First-principles data

[PBEsol on HSE06 geometries] o-hafnium oxide (space group Pca21, No. 29), (Sr_Hf + N_O) complex, charge 0, spin 1/2, on the O site with 3 Hf at a mean 2.10 Å, about C1 symmetry, nucleus: Hf with 7 O at 2.02 to 2.34 Å, 2.97 Å from the atom with the most spin (remark: the electron may be partly the host's own; the isotropic part lacks core polarization): A_iso(¹⁷⁷Hf) = 12.9 MHz, ¹⁷⁷Hf anisotropic hyperfine parameter b (A∥ = a + 2b) = 2.08 MHz